DFT results

DFT (r2SCAN) gives a neutral B vacancy (site 2 of 2) in LaFe3B4O12 (R32) (40-atom cell) (remark: not the ground state) an average outward relaxation of the first-neighbor shell around the defect of 0.260 Å and a max. displacement of host atoms of 0.318 Å.

DFT (r2SCAN) gives Al_Zn⁰ in Zn2InAl3O8 (R-3m) (calculated in a cell of 28 atoms) an average outward relaxation of the first-neighbor shell around the defect of -0.169 Å and a max. displacement of host atoms of 0.233 Å.

DFT (r2SCAN) gives V_Bi⁰ in LaTl2BiSe4 (P2/m) (calculated in a cell of 32 atoms) an average outward relaxation of the first-neighbor shell around the defect of 0.331 Å and a max. displacement of host atoms of 0.779 Å.

DFT (r2SCAN) gives a neutral Cu vacancy in Ti4Rh5Cu (P4/mmm) (40-atom cell) an average outward relaxation of the first-neighbor shell around the defect of -0.036 Å and a max. displacement of host atoms of 0.052 Å.

DFT (r2SCAN) gives V_Ni⁰ in Ni6Zn2C (Fm-3m) (calculated in a cell of 36 atoms) an average outward relaxation of the first-neighbor shell around the defect of 0.008 Å and a max. displacement of host atoms of 0.061 Å.

DFT (r2SCAN) predicts that a neutral In vacancy in In2Ga3As5 (Cm) (30-atom cell) has an average outward relaxation of the first-neighbor shell around the defect of -0.324 Å and a max. displacement of host atoms of 0.396 Å.

DFT (r2SCAN) predicts that V_Al⁰ in MnAuCuAl (F-43m) (calculated in a cell of 32 atoms) has an average outward relaxation of the first-neighbor shell around the defect of -0.050 Å and a max. displacement of host atoms of 0.067 Å.

DFT (r2SCAN) predicts that a neutral Ba vacancy (site 1 of 2) in Ba3Ru2NiO9 (P-3m1) (30-atom cell) (remark: not the ground state; doubtful) has an average outward relaxation of the first-neighbor shell around the defect of -0.008 Å and a max. displacement of host atoms of 1.586 Å.

DFT (r2SCAN) predicts that Mg_Te⁰ (site 4 of 4) in Mg2Zn5Te7 (Imm2) (calculated in a cell of 28 atoms) has an average outward relaxation of the first-neighbor shell around the defect of -0.323 Å and a max. displacement of host atoms of 1.093 Å.

DFT (r2SCAN) gives Pt_Ge⁰ in Zr6PtGe2 (P31m) (calculated in a cell of 27 atoms) an average outward relaxation of the first-neighbor shell around the defect of 0.033 Å and a max. displacement of host atoms of 0.221 Å.

DFT (r2SCAN) gives V_Fe⁰ in YFe2BSi (I4mm) (calculated in a cell of 25 atoms) an average outward relaxation of the first-neighbor shell around the defect of -0.059 Å and a max. displacement of host atoms of 0.330 Å.

DFT (r2SCAN) predicts that V_Te⁰ (site 3 of 3) in Pb6SeTe5 (Pmmm) (calculated in a cell of 24 atoms) has an average outward relaxation of the first-neighbor shell around the defect of -0.136 Å and a max. displacement of host atoms of 0.517 Å.

DFT (r2SCAN) predicts that a neutral Nb vacancy (14-fold site) in Nb6WPt (I4/mmm) (32-atom cell) has an average outward relaxation of the first-neighbor shell around the defect of -0.037 Å and a max. displacement of host atoms of 0.104 Å.

DFT (r2SCAN) predicts that Nb_Mo⁰ (next to 8 Mo) in NbMo8 (I4/mmm) (calculated in a cell of 27 atoms) has an average outward relaxation of the first-neighbor shell around the defect of 0.021 Å and a max. displacement of host atoms of 0.022 Å.

DFT (r2SCAN) predicts that a neutral In vacancy (site 6 of 6) in In6Al2N5P3 (Cm) (32-atom cell) (remark: doubtful: the result may have an error that comes from the set-up or the analysis) has an average outward relaxation of the first-neighbor shell around the defect of 0.265 Å.

DFT-PBEsol predicts that V_O⁰ (next to 2 Sn) in Ba4CaSn3O12 (Im-3m) (calculated in a cell of 40 atoms) has an average outward relaxation of the first-neighbor shell around the defect of 0.107 Å and a max. displacement of host atoms of 0.415 Å.

DFT (r2SCAN) gives V_Sb⁰ in In5P3Sb2 (C2) (calculated in a cell of 30 atoms) an average outward relaxation of the first-neighbor shell around the defect of -0.287 Å and a max. displacement of host atoms of 0.851 Å.

DFT (r2SCAN) gives Zn_Bi⁰ in Pd6ZnBi (P4/mmm) (calculated in a cell of 32 atoms) an average outward relaxation of the first-neighbor shell around the defect of -0.070 Å and a max. displacement of host atoms of 0.105 Å.

HSE06+D3 predicts that V_S⁰ (site 1 of 5) in ZrSn3S5Se3 (P3m1) (calculated in a cell of 36 atoms) has an average outward relaxation of the first-neighbor shell around the defect of 0.076 Å and a max. displacement of host atoms of 0.629 Å.

DFT (r2SCAN) predicts that K_La⁰ in KLaSiS4 (P21) (calculated in a cell of 28 atoms) has an average outward relaxation of the first-neighbor shell around the defect of 0.201 Å and a max. displacement of host atoms of 0.418 Å.

DFT (r2SCAN) gives a neutral W vacancy (next to 8 W) in TiW7 (Im-3m) (32-atom cell) an average outward relaxation of the first-neighbor shell around the defect of -0.041 Å and a max. displacement of host atoms of 0.041 Å.

DFT (r2SCAN) predicts that V_N⁰ (site 1 of 3) in Ti8N4O (P-4m2) (calculated in a cell of 26 atoms) has an average outward relaxation of the first-neighbor shell around the defect of 0.055 Å and a max. displacement of host atoms of 0.104 Å.

DFT (r2SCAN) predicts that V_Ge⁰ in Ge2Si (I41/amd) (calculated in a cell of 30 atoms) has an average outward relaxation of the first-neighbor shell around the defect of -0.267 Å and a max. displacement of host atoms of 0.364 Å.

DFT (r2SCAN) gives V_Co⁰ (next to 2 Co and 10 Pt) in Co3Pt5 (Cmmm) (calculated in a cell of 32 atoms) an average outward relaxation of the first-neighbor shell around the defect of -0.013 Å and a max. displacement of host atoms of 0.030 Å.

r2SCAN+rVV10 predicts that V_Se⁰ (next to 2 Ta and 1 W) in TaWSe4 (Pmma) (calculated in a cell of 24 atoms) has an average outward relaxation of the first-neighbor shell around the defect of -0.125 Å and a max. displacement of host atoms of 0.160 Å.

DFT (r2SCAN) predicts that V_N⁰ (next to 4 In and 2 Y) in Y3ScIn4N8 (Cm) (calculated in a cell of 32 atoms) has an average outward relaxation of the first-neighbor shell around the defect of 0.010 Å and a max. displacement of host atoms of 0.110 Å.

DFT (r2SCAN) gives V_Al⁰ (site 1 of 2) in InAlO3 (R3) (calculated in a cell of 40 atoms) an average outward relaxation of the first-neighbor shell around the defect of 0.154 Å and a max. displacement of host atoms of 0.288 Å.

DFT (r2SCAN) predicts that Bi_Na⁰ in NaBiTi2O6 (R3) (calculated in a cell of 40 atoms) has an average outward relaxation of the first-neighbor shell around the defect of -0.058 Å and a max. displacement of host atoms of 0.116 Å.

DFT (r2SCAN) gives V_Ru⁰ in Sr3Ru4Sn4 (I-42m) (calculated in a cell of 33 atoms) an average outward relaxation of the first-neighbor shell around the defect of 0.042 Å and a max. displacement of host atoms of 0.184 Å.

DFT (r2SCAN) gives a neutral Pt-on-Cu antisite in Ba3Pt7Cu2 (R-3m) (36-atom cell) an average outward relaxation of the first-neighbor shell around the defect of 0.070 Å and a max. displacement of host atoms of 0.081 Å.

DFT (r2SCAN) gives Te_Pb⁰ (site 2 of 4) in Pb7SeTe6 (I4/mmm) (calculated in a cell of 28 atoms) an average outward relaxation of the first-neighbor shell around the defect of 0.053 Å and a max. displacement of host atoms of 0.167 Å.

DFT (r2SCAN) gives V_W⁰ (site 1 of 2) in TiTaW2Co12 (Amm2) (calculated in a cell of 32 atoms) an average outward relaxation of the first-neighbor shell around the defect of -0.086 Å and a max. displacement of host atoms of 0.098 Å.